Relaxed structures from a DFT study of these cases:
- interstitial H in Al3Sc (Pm-3m)
- interstitial H next to a vacancy of Sc in Al3Sc (Pm-3m)
- off-center H on Al's site in Al3Sc (Pm-3m)

They can include metastable forms and reference structures, such as a clean host or a free molecule. Learned potentials proposed many of the starting structures, and made any amorphous part.

A periodic cell (Al161HSc54), relaxed in r2SCAN:
216
Lattice="12.2612 0 12.2612 0 12.2612 12.2612 -12.2612 0 12.2612" pbc="T T T"
Al 2.06 2.017 4.101
Al -6.13 0 6.128
Al -2.045 0.002 6.125
Al 6.133 0 6.132
Al -4.072 2.042 6.121
Al -0.003 2.05 6.084
Al 4.08 2.039 6.125
Sc -8.172 0 8.171
Sc -4.087 0.001 8.172
Sc 0 0.007 8.163
Sc 4.089 0 8.177
Sc 8.174 0.001 8.176
Al -6.129 2.043 8.172
Al -2.044 2.045 8.166
Al 2.044 2.044 8.165
Al 6.132 2.043 8.176
Sc -4.087 4.086 8.172
Sc 0 4.081 8.162
Sc 4.087 4.086 8.173
Al -2.04 6.126 8.164
Al 2.041 6.127 8.168
Sc 0 8.172 8.17
Al -6.129 0 10.217
Al -2.042 0.002 10.214
Al 2.042 0.002 10.215
Al 6.131 0 10.22
Al 10.216 0.002 10.224
Al -8.181 2.039 10.223
Al -4.083 2.044 10.216
Al 0 2.045 10.21
Al 4.082 2.044 10.217
Al -6.131 4.083 10.219
Al -2.042 4.086 10.213
Al 2.041 4.087 10.214
Al 6.13 4.085 10.22
Al -4.085 6.129 10.217
Al 0 6.13 10.214
Al 4.086 6.129 10.216
Al -2.041 8.174 10.216
Al 2.043 8.174 10.216
Al -10.201 2.017 12.247
Sc -0.001 0.004 12.258
Sc 4.083 -0.001 12.26
Sc 8.169 0 12.265
Al -6.126 2.042 12.263
Al -2.043 2.045 12.259
Al 2.041 2.045 12.26
Al 6.123 2.043 12.262
Al 10.223 2.039 12.289
Sc -8.177 4.083 12.266
Sc -4.085 4.087 12.26
Sc -0.001 4.088 12.259
Sc 4.082 4.088 12.259
Sc 8.166 4.085 12.264
Al -6.129 6.129 12.26
Al -2.042 6.132 12.26
Al 2.041 6.132 12.26
Al 6.13 6.129 12.263
Sc -4.086 8.173 12.261
Sc 0.001 8.183 12.264
Sc 4.088 8.172 12.261
Al -10.229 0.037 14.305
Al -2.042 0.004 14.305
Al 2.041 0.003 14.305
Al 6.123 0 14.305
Al 10.233 0.03 14.305
Al -8.158 2.031 14.305
Al -4.084 2.043 14.305
Al -0.001 2.046 14.305
Al 4.083 2.043 14.305
Al 8.143 2.041 14.305
Al -10.162 4.097 14.305
Al -6.128 4.082 14.305
Al -2.043 4.088 14.305
Al 2.04 4.088 14.305
Al 6.121 4.085 14.305
Al 10.187 4.084 14.305
Al -8.157 6.14 14.305
Al -4.084 6.132 14.305
Al 0 6.134 14.305
Al 4.082 6.131 14.305
Al -6.128 8.175 14.305
Al -2.043 8.176 14.305
Al 2.044 8.175 14.305
Al 6.129 8.175 14.305
Al -4.073 10.224 14.305
Al 4.078 10.221 14.305
Al 0.001 10.25 14.305
Sc 4.083 -0.001 16.35
Sc 8.169 0 16.345
Al -6.126 2.042 16.347
Al 2.041 2.045 16.35
Al 6.123 2.043 16.347
Al 10.223 2.039 16.321
Sc -8.177 4.083 16.343
Sc -4.085 4.087 16.349
Sc 8.166 4.085 16.346
Al -6.129 6.129 16.349
Al -2.042 6.132 16.349
Al 2.041 6.132 16.35
Al 6.13 6.129 16.346
Sc -8.176 8.174 16.349
Sc -4.086 8.173 16.349
Sc 0.001 8.183 16.345
Sc 4.088 8.172 16.349
Sc 8.174 8.176 16.349
Al -6.13 10.218 16.347
Al -2.043 10.222 16.348
Al 2.046 10.22 16.346
Al 6.133 10.216 16.35
Sc -0.001 0.004 16.352
Al -2.043 2.045 16.35
Sc -0.001 4.088 16.351
Sc 4.082 4.088 16.35
Sc 0.003 12.255 16.355
Al -2.042 0.002 18.396
Al 2.042 0.002 18.395
Al -4.083 2.044 18.394
Al 0 2.045 18.4
Al 4.082 2.044 18.393
Al -10.223 4.088 18.379
Al -6.131 4.083 18.39
Al -2.042 4.086 18.397
Al 2.041 4.087 18.396
Al 6.13 4.085 18.39
Al 10.224 4.083 18.373
Al -8.177 6.127 18.388
Al -4.085 6.129 18.393
Al 0 6.13 18.396
Al 4.086 6.129 18.394
Al 8.175 6.128 18.389
Al -10.219 8.175 18.391
Al -6.13 8.172 18.391
Al -2.041 8.174 18.393
Al 2.043 8.174 18.394
Al 6.131 8.172 18.393
Al 10.218 8.174 18.391
Al -8.174 10.217 18.392
Al -4.087 10.218 18.391
Al 0.001 10.215 18.396
Al 4.089 10.215 18.394
Al 8.176 10.218 18.394
Al 2.049 12.255 18.391
Sc 0 0.007 20.447
Al -2.044 2.045 20.443
Al 2.044 2.044 20.444
Sc -4.087 4.086 20.438
Sc 0 4.081 20.448
Sc 4.087 4.086 20.436
Al -6.131 6.128 20.434
Al -2.04 6.126 20.445
Al 2.041 6.127 20.442
Al 6.131 6.128 20.437
Sc -8.174 8.17 20.432
Sc -4.085 8.17 20.436
Sc 0 8.172 20.44
Sc 4.087 8.17 20.439
Sc 8.176 8.17 20.434
Al -10.218 10.217 20.433
Al -6.129 10.216 20.435
Al -2.042 10.218 20.434
Al 2.043 10.217 20.438
Al 6.132 10.216 20.436
Al 10.219 10.218 20.437
Al -4.072 2.042 22.489
Al -0.003 2.05 22.525
Al -2.037 4.083 22.497
Al 2.039 4.088 22.491
Al -4.086 6.128 22.482
Al 0.005 6.125 22.496
Al 4.084 6.127 22.483
Al -6.13 8.172 22.477
Al -2.043 8.174 22.48
Al 2.043 8.175 22.479
Al 6.131 8.172 22.479
Al -12.26 10.215 22.474
Al -8.172 10.215 22.477
Al -4.085 10.218 22.477
Al -0.001 10.223 22.477
Al 4.087 10.217 22.479
Al 8.174 10.218 22.48
Al -10.212 12.255 22.48
Al -2.04 6.129 24.526
Al 2.035 6.13 24.538
Sc -4.088 8.176 24.522
Sc -0.002 8.187 24.518
Sc 4.085 8.174 24.522
Al -10.215 10.22 24.524
Al -6.129 10.216 24.521
Al -2.043 10.222 24.522
Al 2.042 10.222 24.521
Al 6.131 10.218 24.524
Al 10.218 10.222 24.523
Sc -12.258 12.255 24.516
Sc -8.161 12.253 24.523
Sc -4.084 12.26 24.52
Sc 0.016 4.073 24.604
H 0.459 3.407 26.566
Al -4.081 6.127 26.566
Al -0.019 6.19 26.566
Al -2.043 8.182 26.566
Al 2.039 8.186 26.566
Al -4.086 10.22 26.566
Al -0.001 10.228 26.566
Al 4.083 10.219 26.566
Al -6.121 12.257 26.566
Sc 0.016 4.073 28.528
Al -2.04 6.129 28.606
Al 2.035 6.13 28.594
Sc -0.002 8.187 28.614
Al -2.043 10.222 28.61
Al 2.042 10.222 28.61
Sc -8.161 12.253 28.609
Sc -4.084 12.26 28.612
Al 0.005 6.125 30.636
Al -0.001 10.223 30.655

A periodic cell (Al161HSc54), relaxed in r2SCAN:
216
Lattice="12.2612 0 12.2612 0 12.2612 12.2612 -12.2612 0 12.2612" pbc="T T T"
Sc -4.078 0.001 4.077
Sc -0.001 4.093 4.093
Al -6.128 0.002 6.128
Al -2.044 0 6.129
Al 2.044 0 6.126
Al -4.076 2.042 6.123
Al 0.003 2.044 6.1
Al 4.073 2.044 6.122
Al -0.001 6.135 6.135
Sc -8.173 0 8.174
Sc -4.087 0 8.175
Sc 0 0.005 8.165
Sc 4.085 0 8.173
Sc 8.173 0 8.175
Al -6.13 2.043 8.174
Al -2.043 2.043 8.172
Al 2.043 2.044 8.172
Al 6.128 2.044 8.171
Sc -4.087 4.086 8.175
Sc 0 4.084 8.167
Sc 4.086 4.087 8.174
Al -2.043 6.132 8.176
Al 2.042 6.132 8.175
Sc -0.001 8.178 8.178
Al -10.213 0.005 10.221
Al -6.13 0.002 10.22
Al -2.041 0 10.217
Al 2.04 0.001 10.216
Al 10.213 0.004 10.229
Al -4.082 2.044 10.218
Al 0 2.044 10.214
Al 4.083 2.044 10.216
Al 8.163 2.044 10.211
Al -6.13 4.086 10.219
Al -2.041 4.088 10.217
Al 2.042 4.088 10.217
Al 6.13 4.088 10.219
Al -4.088 6.131 10.217
Al 0.001 6.132 10.219
Al 4.085 6.131 10.218
Al -2.045 8.173 10.217
Al 2.042 8.178 10.221
Sc -8.168 0.003 12.264
Sc -4.082 -0.001 12.26
Sc 0 0 12.261
Sc 12.25 0.013 12.274
Al -10.222 2.047 12.284
Al -6.123 2.044 12.262
Al -2.041 2.044 12.261
Al 2.042 2.044 12.26
Al 6.124 2.045 12.262
Sc -8.168 4.086 12.265
Sc -4.083 4.089 12.26
Sc 0 4.088 12.261
Sc 4.085 4.087 12.26
Sc 8.183 4.077 12.262
Al -6.131 6.129 12.263
Al -2.041 6.134 12.261
Al 2.043 6.132 12.262
Al 6.133 6.128 12.263
Sc 0 8.183 12.265
Sc 4.089 8.174 12.261
H 11.301 1.249 13.51
Al -10.222 0.023 14.309
Al -6.123 0.001 14.305
Al -2.041 0 14.306
Al 2.042 -0.001 14.305
Al 6.124 0.001 14.306
Al -8.146 2.044 14.305
Al -4.083 2.044 14.305
Al 0.001 2.044 14.305
Al 4.084 2.042 14.304
Al 8.164 2.038 14.3
Al -10.234 4.058 14.303
Al -6.124 4.086 14.305
Al -2.041 4.087 14.305
Al 2.043 4.088 14.305
Al 6.129 4.086 14.301
Al 10.227 4.075 14.315
Al -4.083 6.131 14.305
Al 0.001 6.135 14.305
Al 4.086 6.13 14.304
Al -6.133 8.171 14.305
Al -2.045 8.18 14.306
Al 2.047 8.176 14.305
Al 6.132 8.174 14.304
Al 0.009 10.243 14.308
Al 4.073 10.225 14.306
Al -2.053 12.24 14.301
Sc -8.168 0.004 16.347
Sc 0 0 16.35
Sc 4.085 -0.001 16.348
Al -10.234 2.042 16.319
Al -6.124 2.044 16.347
Al -2.041 2.044 16.348
Al 2.043 2.044 16.349
Al 6.129 2.04 16.347
Al 10.227 2.053 16.336
Sc -8.172 4.084 16.346
Sc -4.083 4.088 16.349
Sc 0.001 4.088 16.349
Sc 4.088 4.087 16.348
Sc 8.164 4.088 16.349
Al -10.218 6.127 16.348
Al -6.132 6.129 16.346
Al -2.041 6.131 16.348
Al 2.044 6.131 16.349
Al 6.131 6.129 16.345
Al 10.216 6.128 16.35
Sc -8.176 8.174 16.348
Sc 0.001 8.182 16.344
Sc 4.089 8.172 16.347
Sc 8.174 8.175 16.347
Al -6.131 10.219 16.349
Al 2.047 10.22 16.35
Sc -4.088 8.17 16.35
Al -2.042 10.213 16.356
Sc -0.002 12.253 16.358
Al -6.131 0.002 18.39
Al -2.041 0 18.395
Al 2.043 0.001 18.394
Al -4.083 2.044 18.392
Al 0.001 2.044 18.396
Al 4.086 2.043 18.391
Al -10.218 4.087 18.388
Al -6.132 4.085 18.39
Al -2.041 4.087 18.392
Al 2.044 4.088 18.392
Al 6.131 4.084 18.39
Al 10.216 4.089 18.389
Al -8.175 6.13 18.391
Al -4.085 6.131 18.392
Al 0.001 6.13 18.391
Al 4.086 6.13 18.391
Al 8.175 6.13 18.392
Al -10.219 8.175 18.393
Al -6.132 8.174 18.392
Al -2.042 8.172 18.393
Al 2.043 8.173 18.391
Al 6.131 8.174 18.391
Al 10.218 8.176 18.393
Al -8.176 10.218 18.392
Al -4.088 10.219 18.391
Al 0.002 10.212 18.397
Al 4.088 10.219 18.39
Al 8.173 10.217 18.392
Sc 0 0.004 20.444
Al -2.045 2.045 20.442
Al 2.047 2.044 20.438
Sc -4.088 4.089 20.432
Sc 0.001 4.083 20.443
Sc 4.089 4.086 20.434
Al -6.132 6.131 20.435
Al -2.042 6.131 20.433
Al 2.043 6.13 20.435
Al 6.131 6.13 20.435
Sc -8.175 8.177 20.438
Sc -4.088 8.174 20.436
Sc 0.001 8.174 20.435
Sc 4.087 8.173 20.435
Sc 8.172 8.175 20.436
Al -10.219 10.221 20.439
Al -6.13 10.218 20.436
Al -2.042 10.218 20.435
Al 2.042 10.217 20.434
Al 6.129 10.217 20.435
Al 10.217 10.217 20.434
Al 0.009 2.046 22.504
Al 4.073 2.045 22.486
Al -2.042 4.094 22.474
Al 2.047 4.089 22.482
Al -4.088 6.13 22.48
Al 0.002 6.136 22.473
Al 4.088 6.129 22.48
Al -6.13 8.175 22.479
Al -2.042 8.173 22.479
Al 2.042 8.173 22.479
Al 6.129 8.173 22.478
Al -8.172 10.22 22.481
Al -4.086 10.218 22.479
Al 0.001 10.218 22.48
Al 4.082 10.216 22.478
Al 8.171 10.216 22.477
Al 12.249 10.221 22.482
Al 6.123 12.259 22.475
Al -2.053 2.04 24.501
Sc -0.002 4.096 24.514
Al -2.044 6.129 24.522
Al 2.044 6.126 24.523
Sc -4.087 8.175 24.523
Sc 0 8.165 24.527
Sc 4.085 8.173 24.522
Sc 8.173 8.175 24.522
Al -10.213 10.221 24.528
Al -6.13 10.22 24.525
Al -2.041 10.217 24.523
Al 2.04 10.216 24.523
Al 6.123 10.214 24.52
Al 10.213 10.229 24.526
Sc 4.083 12.26 24.521
Sc 8.146 12.255 24.516
Al -4.076 6.123 26.565
Al 0.003 6.1 26.566
Al 4.073 6.122 26.566
Al -2.043 8.172 26.566
Al 2.043 8.172 26.566
Al -4.082 10.218 26.566
Al 0 10.214 26.567
Al 4.083 10.216 26.566
Al 8.163 10.211 26.566
Sc 0 8.167 28.606
Al -6.13 10.219 28.609
Al -2.041 10.217 28.611
Al 2.042 10.217 28.61
Sc -4.083 12.26 28.611
Al 0.001 10.219 30.654
